Compound & System & Functional & Remark & Solute segregation energy, referenced to a substitutional site in bulk W (negative values favour segregation) [eV] \\
\hline
Ni at the Σ9 symmetric tilt boundary with GB plane (114) and tilt axis [11̄0] in bcc W & substituting on the most compressed W site, one solute atom per 0.85 nm² & r²SCAN & this method missed its lab check & -1.69 \\